Computed values

| Formula | Symmetry | System | Theory | Result |
|---|---|---|---|---|
| Fe4Rh5Cu | P4/mmm | (101) surface, 5.8 Å film | HISS | mean density of states in a window of roughly ±0.2 eV centred on EF 0.207 states/eV per atom; electron spin polarization in an energy window around EF 1.49 %; highest spin magnetic moment among all atomic sites 3.702 μB |
| AgAu2InSb | No. 156 | - | r2SCAN | mean density of states in a window of roughly ±0.2 eV centred on EF 0.351 states/eV per atom |
| Al6Fe5Mn | No. 65 | (010) face, 12.1 Å film | r2SCAN | mean density of states in a window of roughly ±0.2 eV centred on EF 0.524 states/eV per atom; electron spin polarization in an energy window around EF -28.53 %; highest spin magnetic moment among all atomic sites 3.288 μB |
| Ag8Y | No. 139 | (110) face, 12.4 Å film | r2SCAN+D3(BJ) | mean density of states in a window of roughly ±0.2 eV centred on EF 0.433 states/eV per atom |
| AuHfPd2 | No. 123 | - | TM | mean density of states in a window of roughly ±0.2 eV centred on EF 0.333 states/eV per atom; mean Fermi velocity ⟨vF⟩ 6.042 10⁵ m/s |
| Ir2Rh | - | (001)-oriented film, about 11 Å thick, with Au for the outermost Rh | HSE06 | mean density of states in a window of roughly ±0.2 eV centred on EF 0.881 states/eV per atom |
| Hf5NbIn2 | I4/mmm | (100) surface, 6.5 Å film | HSE06 | mean density of states in a window of roughly ±0.2 eV centred on EF 0.767 states/eV per atom |
| Y3CTe | Cmcm | (110) surface, 14.6 Å film | r2SCAN+SOC | mean density of states in a window of roughly ±0.2 eV centred on EF 0.718 states/eV per atom |
| CuMoTi2 | No. 123 | (110) face, 4.5 Å film | LDA | mean density of states in a window of roughly ±0.2 eV centred on EF 0.931 states/eV per atom |
| AlN2W | No. 156 | - | optB86b-vdW | mean density of states in a window of roughly ±0.2 eV centred on EF 0.249 states/eV per atom |
| AuMgY2 | No. 123 | (110) face, 12.9 Å film | HISS+SOC | mean density of states in a window of roughly ±0.2 eV centred on EF 0.672 states/eV per atom |
| Cu2RhSc3 | No. 164 | (10-10) face, 11.8 Å film | HSE06 | mean density of states in a window of roughly ±0.2 eV centred on EF 0.532 states/eV per atom |